Q: What does TM give for NbRu5C4 [P4/mmm, No. 123] (remark: doubtful)?
A: The density of states within about 0.2 eV of the Fermi energy is 0.639 states/eV per atom.

Task: estimate the PBEsol result for PoSe3 [Im-3m, No. 229] (+0.75% biaxial strain in the (001) plane).
Answer: density of states within about 0.2 eV of the Fermi energy 0.572 states/eV per atom, ⟨vF⟩ 12.58 10⁵ m/s, energy difference ΔE with respect to the unstrained lattice 0.869 meV per atom and mean biaxial stress (tension positive) 1.018 GPa